Y$_2$Fe$_2$C$_3$ in C2/m, monoclinic / DFT (r2SCAN) / average Bader volume of Y 14.4 Å3 / average Bader volume of Fe 11.3 Å3 / average Bader volume of C 13.6 Å3
Zr$_6$Zn$_{23}$As in Fm$\bar{3}$m, cubic / DFT (r2SCAN) / average Bader volume of Zr 15.3 Å3 / average Bader volume of Zn 15.2 Å3 / average Bader volume of As 23.1 Å3
LaMgN$_3$ in P$\bar{1}$, triclinic / DFT (r2SCAN) / average Bader volume of La 18.7 Å3 / average Bader volume of Mg 5.5 Å3 / average Bader volume of N 14.7 Å3
V$_5$Mo$_3$ in Cmmm, orthorhombic / DFT (r2SCAN) / average Bader volume of V 11.9 Å3 / average Bader volume of Mo 17.7 Å3
HgSnPo in P4/nmm, tetragonal / r2SCAN+rVV10 / average Bader volume of Hg 29.5 Å3 / average Bader volume of Sn 26.8 Å3 / average Bader volume of Po 37.3 Å3
CaPu$_4$O$_{12}$ in C2/m, monoclinic / r2SCAN+U / average Bader volume of Ca 11.6 Å3 / average Bader volume of Pu 15.3 Å3 / average Bader volume of O 16.1 Å3
Li$_5$SiP$_3$ in Cc, monoclinic / DFT (r2SCAN) / average Bader volume of Li 3.8 Å3 / average Bader volume of Si 11.7 Å3 / average Bader volume of P 41.2 Å3
TiAuAl in P63/mmc / DFT (r2SCAN) / average Bader volume of Ti 11.2 Å3 / average Bader volume of Au 29.5 Å3 / average Bader volume of Al 8.4 Å3